| Formula | Symmetry | System | Theory | Remark | Maximum spin magnetic moment on a single atom [μ_B] | lab value |
|---|---|---|---|---|---|---|
| Cs2RuCl6 | Fm-3m | (110) surface, 3.6 Å film | HISS | - | 1.655 | - |
| Sc$_{15}$SnO$_{24}$ | C2 | - | LDA | - | 0.578 | - |
| AgMnSnSe$_{4}$ | Imma | - | HSE | - | 3.931 | - |
| TiHf$_{2}$NbO$_{8}$ | Cmm2 | - | HISS | - | 0.764 | - |
| CaV$_{2}$O$_{6}$ | C2/m | substitutional Ge impurity at the O site (site 3 of 3), 1 in 18 | r2SCANh | doubtful: differences from other cells or methods may come from unequal k-meshes, smearings or other settings | 1.033 | - |
| YScCuS$_{2}$Te$_{2}$O$_{14}$ | P1 | - | HSE | - | 0.748 | - |
| Rb$_{2}$MnCl$_{4}$ | I4/mmm | - | LDA | - | 4.288 | ordered moment 4.4 μB (tetragonal, for Mn, 4.2 K) |
| ErTlSe$_{2}$ (11$\bar{2}$0) surface | R$\bar{3}$m | 4.1 Å film | EV93 | - | 2.744 | - |